Computed values

Compound & Symmetry & System & Method & Energy relative to the Cmc21 order with 33% unlike pairs [meV/atom] \\
\hline
orthorhombic AlAs3Ga2 & Cmc21 & Cmc21 order with 56% unlike pairs & MACE-MPA-0 (machine-learned potential) & -0.539 \\